When AuAlSb₄O₁₂ in P2/m (biaxially strained by +1.6% in the (010) plane, cell otherwise fixed) is calculated with DFT (PBE) (remark: doubtful), the electronic density of states near the Fermi level (within about 0.4 eV) is 0.104 states/eV per atom.

When Ti₃C₂Sn in P6₃/mmc (in the Ti₃C₂Ge lattice) is calculated with r2SCAN meta-GGA, the electronic density of states near the Fermi level (within about 0.4 eV) is 0.289 states/eV per atom.

When CrTiNbN₃ in P3̄m1 is calculated with WC, the electronic density of states near the Fermi level (within about 0.4 eV) is 0.459 states/eV per atom, the spin polarization around the Fermi energy is 0.31 % and the largest on-site spin moment is 2.029 μB.

We ran DFT-LDA on TiV₃O₈ in P2/m and found that its electronic density of states near the Fermi level (within about 0.4 eV) is 0.556 states/eV per atom, its spin polarization around the Fermi energy is 58.03 % and its largest on-site spin moment is 0.867 μB.

We ran PW91 on Hf4Nb2CN5 in P-3m1 and found that its electronic density of states near the Fermi level (within about 0.4 eV) is 0.243 states/eV per atom.

We ran DFT (PBE) on Re₂MoO₉ in Cmmm (remark: doubtful) and found that its electronic density of states near the Fermi level (within about 0.4 eV) is 0.300 states/eV per atom.

We ran TPSS on Co₂PtPd in Cmmm (ferromagnetic) and found that its electronic density of states near the Fermi level (within about 0.4 eV) is 1.103 states/eV per atom, its spin polarization around the Fermi energy is -65.88 % and its largest on-site spin moment is 1.937 μB.

When RhNi₅Al₆ in P4/mmm is calculated with DFT-LDA, the electronic density of states near the Fermi level (within about 0.4 eV) is 0.389 states/eV per atom.

We ran LDA (VWN) on ordered Ta₀.₅Nb₀.₅C in P6̄ (+2.25% [0001] uniaxial strain) and found that its electronic density of states near the Fermi level (within about 0.4 eV) is 0.553 states/eV per atom.

When Mn₂CoNi in Pmmm (under biaxial strain of +1.5% in the (100) plane) is calculated with WC, the electronic density of states near the Fermi level (within about 0.4 eV) is 1.319 states/eV per atom, the spin polarization around the Fermi energy is -10.34 % and the largest on-site spin moment is 2.560 μB.

We ran PBE+D3(BJ) on ordered Sn₀.₅Si₀.₅Ge₄C in Cm (under biaxial strain of +0.8% in the (010) plane) and found that its electronic density of states near the Fermi level (within about 0.4 eV) is 0.102 states/eV per atom.

When Hf5ZrN6 in C2/m (-3% biaxial strain in the (001) plane) is calculated with WC, the electronic density of states near the Fermi level (within about 0.4 eV) is 0.283 states/eV per atom.

When Ti₃CrMo₂N₆ in P6̄ is calculated with DFT (PBEsol), the electronic density of states near the Fermi level (within about 0.4 eV) is 0.306 states/eV per atom, the spin polarization around the Fermi energy is 18.56 % and the largest on-site spin moment is 0.456 μB.

When Ag9InSnBi in P3m1 (-1% biaxial strain in the (0001) plane) is calculated with DFT (PBE), the electronic density of states near the Fermi level (within about 0.4 eV) is 0.320 states/eV per atom, the ΔE vs. the undeformed cell is 1.239 meV per atom and the mean biaxial stress (tension positive) is -1.027 GPa.

When Fe₂W Laves phase is calculated with DFT (PBE) (remark: doubtful), the electronic density of states near the Fermi level (within about 0.4 eV) is 1.149 states/eV per atom and the largest on-site spin moment is 1.026 μB.

We ran AM05 on Ru2Cu5Al5 in R3 (+2% biaxial strain in the (0001) plane) and found that its electronic density of states near the Fermi level (within about 0.4 eV) is 0.447 states/eV per atom.

We ran DFT-LDA on Co₃Ni₂Si₁₀ in C2/m and found that its electronic density of states near the Fermi level (within about 0.4 eV) is 0.215 states/eV per atom.

When HfZr₂N₃ in P3̄m1 (in the HfTi₂N₃ lattice) is calculated with LAK, the electronic density of states near the Fermi level (within about 0.4 eV) is 0.243 states/eV per atom.

We ran DFT-LDA on ordered Zr₀.₅Ti₀.₅GeSi in P2 (under biaxial strain of -0.5% in the (001) plane) and found that its electronic density of states near the Fermi level (within about 0.4 eV) is 0.372 states/eV per atom.

We ran DFT (PBE) on K₃PtO₂ in P4₂/mnm (remark: doubtful) and found that its electronic density of states near the Fermi level (within about 0.4 eV) is 0.744 states/eV per atom.

We ran r2SCAN meta-GGA on Hf₃Nb₂Mo₃N₈ in Pm and found that its electronic density of states near the Fermi level (within about 0.4 eV) is 0.372 states/eV per atom.

We ran DFT-LDA on MnMoP₂ in P6̄m2 (under 3 GPa) and found that its electronic density of states near the Fermi level (within about 0.4 eV) is 0.499 states/eV per atom and its largest on-site spin moment is 1.709 μB.

When ordered Zr₀.₅Ti₀.₅Si₂ in Pmmn is calculated with TPSS, the electronic density of states near the Fermi level (within about 0.4 eV) is 0.270 states/eV per atom.

We ran DFT (PBEsol) on RhCu in P6̄m2 and found that its electronic density of states near the Fermi level (within about 0.4 eV) is 1.267 states/eV per atom, its spin polarization around the Fermi energy is -4.80 % and its largest on-site spin moment is 0.112 μB.